Calculated properties

We ran DFT-PBEsol on KCaI₃ (potassium calcium iodide) (R-3) and found that its Hill shear modulus is 4.16 GPa, its Hill-averaged Young's modulus is 11.28 GPa, its single-crystal elastic constant C11 is 20.78 GPa, its single-crystal elastic constant C12 is 13.11 GPa, its single-crystal elastic constant C13 is 9.93 GPa and its single-crystal elastic constant C33 is 14.61 GPa.